1. TiIn2 (space group Cmmm): DFT (r2SCAN) mean Ti Bader volume 13.9 Å³, mean In Bader volume 23.4 Å³
2. tetragonal Ti<sub>2</sub>MnRh<sub>3</sub> (space group P4/mmm): DFT (r2SCAN) calculated E<sub>gap</sub> 0.0 eV
3. monoclinic Ba<sub>2</sub>PtAg<sub>2</sub> (space group C2/m): DFT (r2SCAN) nearest-neighbour Ag–Ag distance 2.73 Å, nearest-neighbour Pt–Ag distance 2.76 Å, nearest-neighbour Ba–Pt distance 3.23 Å
4. trigonal Sc<sub>3</sub>Pt<sub>2</sub>Zn (space group P-3m1): DFT (r2SCAN) ε′(633 nm) -4.7, imaginary relative permittivity (2nk) at 633 nm 8.2
5. Ba3As2P (space group P-62m): r²SCAN + SOC spin splitting of the valence band 0.00 meV, SOC-induced conduction-band spin splitting 0.00 meV
6. beta-titanium(III) bromide (space group P6<sub>3</sub>/mcm): r²SCAN+U+rVV10 elastic stiffness constant C<sub>11</sub> 24.1 GPa, elastic stiffness constant C<sub>12</sub> 5.8 GPa, elastic stiffness constant C<sub>13</sub> 4.2 GPa, elastic stiffness constant C<sub>33</sub> 66.5 GPa, elastic stiffness constant C<sub>44</sub> 5.1 GPa
7. rhombohedral La<sub>3</sub>Ni<sub>7</sub>Ru<sub>2</sub> (space group R-3m): DFT (r2SCAN) mean La Bader volume 19.4 Å³, mean Ni Bader volume 13.8 Å³, mean Ru Bader volume 16.2 Å³
8. Mg2Ag3Zn2 (space group C2/m): DFT (r2SCAN) V<sub>zz</sub>(Mg) 0.21 ×10²¹ V/m², Mg-site field-gradient asymmetry parameter 0.66, absolute value of eQV_zz/h at the magnesium nucleus 0.994 MHz, highest Mg NQR frequency 0.278 MHz, V<sub>zz</sub>(Zn) 0.80 ×10²¹ V/m², Zn-site field-gradient asymmetry parameter 0.21